According to r²SCAN+rVV10, HgCdTe2(100) [zincblende (110)] grown on BeF2(10-11) has a separation work of 0.513 J m-2, a shortest distance across the interface of 2.26 Å and an interfacial dipole energy of -1.76 eV.
At the r²SCAN+rVV10 level, Zn2TeSe (R3m) shows a bulk modulus K of 59 GPa.